Calculated properties

With r²SCAN, we obtain for a TiN(001)/a-Al2O3/TiN(001) stack with 5.2 additional O atoms per nm² (at interface 1) (remark: one small model of the interface) an areal density of electrode–oxide N-Al bonds of 1.7 per nm², an average N-Al bond length at the electrode/oxide interface, from electrode to oxide of 2.29 angstrom, an areal density of electrode–oxide Ti-O bonds of 11.2 per nm² and an average Ti-O bond length at the electrode/oxide interface, from electrode to oxide of 1.83 angstrom. With r²SCAN, we obtain for a TaN(001)/a-Al2O3/TaN(001) sandwich structure (at interface 2) (remark: one small model of the interface) an areal density of electrode–oxide N-Al bonds of 4.8 per nm², an average N-Al bond length at the electrode/oxide interface, from electrode to oxide of 1.95 angstrom, an areal density of electrode–oxide Ta-Al bonds of 0.8 per nm², an average Ta-Al bond length at the electrode/oxide interface, from electrode to oxide of 2.71 angstrom, an areal density of electrode–oxide Ta-O bonds of 9.6 per nm² and an average Ta-O bond length at the electrode/oxide interface, from electrode to oxide of 2.21 angstrom.